DFT results

crystal  symmetry  system  theory  remark  result
beta′-Mg$_9$Si$_5$  -  indium-for-silicon substitution (site 3 of 3), 1 out of 10  HSE06 hybrid DFT  -  DOS near E$_F$ (about ±0.4 eV) 0.125 states/eV per atom
Ir$_3$Si  I4/mcm, no. 140  bismuth-for-silicon substitution, 12.5% Bi doping  r2SCAN meta-GGA  doubtful: the average over energy may be far from the value at the Fermi level itself, and can even change the other way  DOS near E$_F$ (about ±0.4 eV) 0.527 states/eV per atom
Ag$_7$Al  P-1, no. 2  neutral silver monovacancy (site 3 of 4), 24-atom host supercell  DFT-LDA  -  DOS near E$_F$ (about ±0.4 eV) 0.286 states/eV per atom
Au$_8$Ag$_3$In$_2$  Cmmm, no. 65  neutral silver antisite on the indium site, 26-atom host supercell  HSE06 hybrid DFT  -  DOS near E$_F$ (about ±0.4 eV) 0.265 states/eV per atom
Ta$_2$TiC$_2$Si  I4mm, no. 107  neutral silicon monovacancy, 30-atom host supercell  SCAN+rVV10  -  DOS near E$_F$ (about ±0.4 eV) 0.372 states/eV per atom
TaGe  P213  Sn substituting for Ge, 1 in 16  rev-vdW-DF2  -  DOS near E$_F$ (about ±0.4 eV) 0.386 states/eV per atom
Zr$_2$TiAl$_3$  P6$_3$/mmc, no. 194  neutral zirconium antisite on the titanium site, 36-atom host supercell  r2SCAN+SOC  -  DOS near E$_F$ (about ±0.4 eV) 0.846 states/eV per atom
IrIn3  P42/mnm  Ag substituting for In (8-fold site), 1 in 24  BEEF-vdW  -  DOS near E$_F$ (about ±0.4 eV) 0.336 states/eV per atom
FeCo$_7$Ni$_2$  P3m1, no. 156  zinc-for-cobalt substitution (site 3 of 7), 14.3% Zn doping  AM05  -  DOS near E$_F$ (about ±0.4 eV) 0.962 states/eV per atom; spin polarization P close to the Fermi level -47.71 %; maximum site-projected spin moment 2.307 μ_B
EuZn$_2$Sb$_2$  P-3m1, no. 164  indium-for-zinc substitution, at a (0001) biaxial strain of -2% (ordered structure's axes), site fraction 1/12  HSE06 hybrid DFT  -  DOS near E$_F$ (about ±0.4 eV) 0.125 states/eV per atom; spin polarization P close to the Fermi level 27.69 %; total spin moment m$_s$ of the cell 42.45 μ_B; maximum site-projected spin moment 6.938 μ_B
La$_2$FeZnC  P4/mmm, no. 123  -  vdW-DF2  -  DOS near E$_F$ (about ±0.4 eV) 0.721 states/eV per atom
Rh$_4$CuZnGa$_2$  P4/mmm, no. 123  -  HSE06 hybrid DFT  -  DOS near E$_F$ (about ±0.4 eV) 0.354 states/eV per atom